{"formula": "rhombohedral CdBeSeTe", "sg": "R3m", "xc": "GGA-PBEsol", "enthalpy of formation [eV atom⁻¹]": -0.33}
{"formula": "tetragonal YMgAsO", "sg": "P4/nmm", "xc": "r²SCAN", "enthalpy of formation [eV atom⁻¹]": -2.22}